Q: What does PBE0-D3(BJ)//ωB97X-D3(BJ) give for the reactant adduct in the vapor-phase ligand-exchange step SnCl2 + SiH2I2 → SnClI + SiH2ClI (in the singlet electronic state) (remark: not checked against measurements)?
A: The enthalpy change from the free reactants at 298 K is -36.5 kJ mol⁻¹.

Task: estimate the r²SCAN-D4//ωB97X-D3(BJ) result for the reactant complex of the gas-phase protolysis RuOF4 + (CH3)2NNH2 → RuO(CH3N(CH3)NH)F3 + HF (in the singlet electronic state) (remark: not checked against measurements).
Answer: enthalpy change from the free reactants at 298 K -140.1 kJ mol⁻¹

Q: What does PBE0-D3(BJ)//ωB97X-D3(BJ) give for the reactant complex of the gas-phase protolysis Pt(MeCp)(CH3)2F + HF → Pt(MeCp)(CH3)F2 + CH4 (singlet) (remark: not checked against measurements)?
A: The enthalpy change from the free reactants at 298 K is -68.7 kJ mol⁻¹.

Task: estimate the r²SCAN-D4//ωB97X-D3(BJ) result for the reactant complex of the gas-phase ligand exchange Ta((CH3)3CN)(N(CH3)2)3 + AlH(CH3)2 → TaH((CH3)3CN)(N(CH3)2)2 + Al(N(CH3)2)(CH3)2 (singlet) (remark: not checked against measurements).
Answer: enthalpy change from the free reactants at 298 K -163.9 kJ mol⁻¹

Q: What does ωB97M-V//ωB97X-D3(BJ) give for the reactant complex of the gas-phase protolysis Nb(CH3)3Cl2 + CH3OH → Nb(CH3O)(CH3)3Cl + HCl (singlet) (remark: not checked against measurements)?
A: The enthalpy change from the free reactants at 298 K is -31.8 kJ mol⁻¹.

Q: What does ωB97M-V//ωB97X-D3(BJ) give for the reactant complex of the gas-phase abstraction Ru(MeCp)2 + CH3 → Ru(cyclo[C(CH2)CHCHCHCH])(MeCp) + CH4 (calculated as a doublet) (remark: not checked against measurements)?
A: The enthalpy change from the free reactants at 298 K is -0.8 kJ mol⁻¹.

Task: estimate the ωB97M-V//ωB97X-D3(BJ) result for an intermediate of the gas-phase addition MoOCl3 + BCl3 → Mo(BCl2O)Cl4 (doublet, with both the old and the new bonds) (remark: not checked against measurements).
Answer: enthalpy change from the free reactants at 298 K -11.5 kJ mol⁻¹

Q: What does r²SCAN-D4//ωB97X-D3(BJ) give for the product complex of the gas-phase ligand exchange AlF3 + SiCl(CH3)3 → AlClF2 + SiF(CH3)3 (singlet) (remark: not checked against measurements)?
A: The enthalpy change from the free reactants at 298 K is -125.0 kJ mol⁻¹.

Task: estimate the ωB97M-V//ωB97X-D3(BJ) result for the pre-reactive complex of Cl with Al(N(CH3)2)3 ahead of the gas-phase abstraction to Al(CH3NCH2)(N(CH3)2)2 + HCl (calculated as a doublet) (remark: not checked against measurements).
Answer: enthalpy change from the free reactants at 298 K -257.8 kJ mol⁻¹

Task: estimate the ωB97M-V//ωB97X-D3(BJ) result for the product-side complex on the gas-phase ligand-exchange pathway from WBr5 + GeH4 to WHBr4 + GeH3Br (calculated as a doublet) (remark: not checked against measurements; strong spin-orbit coupling is left out).
Answer: enthalpy change from the free reactants at 298 K -28.4 kJ mol⁻¹

Q: What does ωB97M-V//ωB97X-D3(BJ) give for the pre-reactive complex of H with Nb(N(CH3)2)5 ahead of the gas-phase abstraction to Nb(CH3NCH2)(N(CH3)2)4 + H2 (calculated as a doublet) (remark: not checked against measurements)?
A: The enthalpy change from the free reactants at 298 K is -55.6 kJ mol⁻¹.

Q: What does ωB97M-V//ωB97X-D3(BJ) give for the HfI4···HN(CH3)2 reactant complex on the gas-phase protonolysis pathway to Hf(N(CH3)2)I3 + HI (in the singlet electronic state) (remark: not checked against measurements)?
A: The enthalpy change from the free reactants at 298 K is -103.1 kJ mol⁻¹.

Task: estimate the ωB97M-V//ωB97X-D3(BJ) result for the product complex of the gas-phase protolysis Ni(CH2CHCH2)Cp + HBr → NiCpBr + CH3CHCH2 (singlet) (remark: not checked against measurements).
Answer: enthalpy change from the free reactants at 298 K -113.9 kJ mol⁻¹

Q: What does PBE0-D3(BJ)//ωB97X-D3(BJ) give for the product-side complex on the gas-phase ligand-exchange pathway from W(CH3)3Cl3 + Al(CH3)3 to W(CH3)4Cl2 + Al(CH3)2Cl (in the singlet electronic state) (remark: not checked against measurements)?
A: The enthalpy change from the free reactants at 298 K is -129.1 kJ mol⁻¹.

Q: What does ωB97M-V//ωB97X-D3(BJ) give for the product complex of the gas-phase ligand exchange Ni(acac)2 + Al(CH3)3 → Ni(acac)(CH3) + Al(acac)(CH3)2 (triplet; acac: acetylacetonate) (remark: not checked against measurements; a ground state's spin is unsure)?
A: The enthalpy change from the free reactants at 298 K is -135.1 kJ mol⁻¹.

Task: estimate the PW6B95-D3(BJ)//ωB97X-D3(BJ) result for the reactant adduct in the vapor-phase ligand-exchange step WOF4 + SiH2Cl2 → WH(O)F3 + SiHCl2F (in the singlet electronic state) (remark: not checked against measurements).
Answer: enthalpy change from the free reactants at 298 K -28.8 kJ mol⁻¹

Task: estimate the r²SCAN-D4//ωB97X-D3(BJ) result for the reactant complex of the gas-phase oxidative addition Rh(EtCp)(CO) + SiH2Cl2 → RhH(SiHCl2)(EtCp)(CO) (singlet) (remark: not checked against measurements).
Answer: enthalpy change from the free reactants at 298 K -92.4 kJ mol⁻¹

Task: estimate the PW6B95-D3(BJ)//ωB97X-D3(BJ) result for the product complex of the gas-phase protolysis Rh(EtCp)(chd) + HCl → Rh(chd)Cl + EtCpH (singlet; EtCpH: 1-ethylcyclopentadiene, chd: 1,3-cyclohexadiene) (remark: not checked against measurements).
Answer: enthalpy change from the free reactants at 298 K -12.4 kJ mol⁻¹

Task: estimate the ωB97M-V//ωB97X-D3(BJ) result for the pre-reaction complex of the gas-phase protolysis Ta(OH)I4 + H2O → Ta(OH)2I3 + HI (in the singlet electronic state) (remark: not checked against measurements).
Answer: enthalpy change from the free reactants at 298 K -77.5 kJ mol⁻¹

Q: What does PW6B95-D3(BJ)//ωB97X-D3(BJ) give for the reactant complex of the gas-phase ligand exchange Co(tmeda)Cl2 + SiH3N(CH3)2 → Co(N(CH3)2)(tmeda)Cl + SiH3Cl (quartet; tmeda: tetramethylethylenediamine) (remark: not checked against measurements)?
A: The enthalpy change from the free reactants at 298 K is -36.2 kJ mol⁻¹.

Q: What does PW6B95-D3(BJ)//ωB97X-D3(BJ) give for the IrCl(CO)3···HN(CH3)2 reactant complex on the gas-phase protonolysis pathway to Ir(N(CH3)2)(CO)3 + HCl (in the singlet electronic state) (remark: not checked against measurements)?
A: The enthalpy change from the free reactants at 298 K is -26.7 kJ mol⁻¹.

Q: What does r²SCAN-D4//ωB97X-D3(BJ) give for the reactant complex of the gas-phase abstraction Al(CH3)3 + CF3 → Al(CH2)(CH3)2 + CHF3 (doublet) (remark: not checked against measurements)?
A: The enthalpy change from the free reactants at 298 K is -18.8 kJ mol⁻¹.

Task: estimate the ωB97M-V//ωB97X-D3(BJ) result for an intermediate of the gas-phase oxidative addition NiCl2 + N2H4 → Ni(NH2)2Cl2 (triplet, with both the old and the new bonds) (remark: not checked against measurements).
Answer: enthalpy change from the free reactants at 298 K -118.1 kJ mol⁻¹

Task: estimate the r²SCAN-D4//ωB97X-D3(BJ) result for the pre-reaction complex of the gas-phase protolysis Ru(NH2)F4 + NH3 → Ru(NH2)2F3 + HF (calculated as a doublet) (remark: not checked against measurements).
Answer: enthalpy change from the free reactants at 298 K -125.9 kJ mol⁻¹

Task: estimate the r²SCAN-D4//ωB97X-D3(BJ) result for the reactant complex of the gas-phase abstraction Cu(Me-amd) + CH3 → Cu(CH3NC(CH2)NCH3) + CH4 (doublet; Me-amd: N,N'-dimethylacetamidinate) (remark: not checked against measurements).
Answer: enthalpy change from the free reactants at 298 K -161.1 kJ mol⁻¹

Task: estimate the r²SCAN-D4//ωB97X-D3(BJ) result for an intermediate minimum on the potential energy surface for the gas-phase ligand exchange WBr5 + Al(CH3)2Cl → WBr4Cl + Al(CH3)2Br (spin doublet, holding both the reactant bond and the product bond) (remark: not checked against measurements; strong spin-orbit coupling is left out).
Answer: enthalpy change from the free reactants at 298 K -89.5 kJ mol⁻¹

Q: What does ωB97M-V//ωB97X-D3(BJ) give for the reactant complex of the gas-phase abstraction Ru(cymene)(chd) + CH3 → Ru(cyclo[C(CH(CH3)2)CHCHC(CH2)CHCH])(chd) + CH4 (doublet; chd: 1,3-cyclohexadiene, cymene: p-cymene) (remark: not checked against measurements)?
A: The enthalpy change from the free reactants at 298 K is -4.9 kJ mol⁻¹.

Q: What does PBE0-D3(BJ)//ωB97X-D3(BJ) give for the reactant complex of the gas-phase ligand exchange Sn(N(CH3)2)4 + AlCl3 → Sn(N(CH3)2)3Cl + Al(N(CH3)2)Cl2 (singlet) (remark: not checked against measurements)?
A: The enthalpy change from the free reactants at 298 K is -187.1 kJ mol⁻¹.

Q: What does PW6B95-D3(BJ)//ωB97X-D3(BJ) give for an intermediate of the gas-phase silylation In(CH3)3 + Si2Cl6 → In(SiCl3)(CH3)2 + SiCl3CH3 (singlet, whose only reacting bonds are the old Si-Si and the new Si-C) (remark: not checked against measurements)?
A: The enthalpy change from the free reactants at 298 K is 27.6 kJ mol⁻¹.

Q: What does ωB97M-V//ωB97X-D3(BJ) give for the product complex of the gas-phase reaction Mo(MeCp)(CO)2(NO) + SiH(OSiH3)3 → MoH(CO)2(NO) + Si(OSiH3)3(cyclo[C(CH3)CHCHCHCH]) (singlet; second reactant: a molecular model of a hydride; surface modeled: silica) (remark: not checked against measurements)?
A: The enthalpy change from the free reactants at 298 K is 130.0 kJ mol⁻¹.

Task: estimate the r²SCAN-D4//ωB97X-D3(BJ) result for the product complex of the gas-phase reaction Hf(MeCp)2(CH3)2 + Si(NH2)4 → Hf(MeCp)(CH3)2(NH2) + Si(NH2)3(cyclo[C(CH3)CHCHCHCH]) (singlet; second reactant: a molecular model of an amino group; surface modeled: silicon nitride) (remark: not checked against measurements).
Answer: enthalpy change from the free reactants at 298 K 83.3 kJ mol⁻¹

Q: What does ωB97M-V//ωB97X-D3(BJ) give for the reactant complex of the gas-phase oxygen transfer Ir(Me-amd)(CO) + N2O → IrO(Me-amd)(CO) + N2 (singlet; Me-amd: N,N'-dimethylacetamidinate) (remark: not checked against measurements; strong spin-orbit coupling is left out)?
A: The enthalpy change from the free reactants at 298 K is -112.8 kJ mol⁻¹.